1. monoclinic HfO2 (P21/c), C on O's site next to Ca on Hf's site, charge +2, on the O site with 3 Hf at 2.04 to 2.14 Å: DFT-r2SCAN net Bader charge of one oxygen atom located 1.6 Å from the centre of the defect -1.30 e, net Bader charge of one oxygen atom located 2.0 Å from the centre of the defect -1.28 e, net Bader charge of one oxygen atom located 2.3 Å from the centre of the defect -1.36 e, net Bader charge of one oxygen atom located 2.4 Å from the centre of the defect -1.30 e, net Bader charge of one hafnium atom located 2.7 Å from the centre of the defect 2.60 e, net Bader charge of one hafnium atom located 2.9 Å from the centre of the defect 2.58 e